Computed values

CaPd3Ge (space group Imma, No. 74), on the lattice of BaPd3Ge | vdW-DF-cx | electronic DOS in a window of about ±0.2 eV centered on the Fermi energy: 0.422 states/eV per atom
Mg5Sc3 (space group Cmmm, No. 65) | DFT-LDA | electronic DOS in a window of about ±0.2 eV centered on the Fermi energy: 0.908 states/eV per atom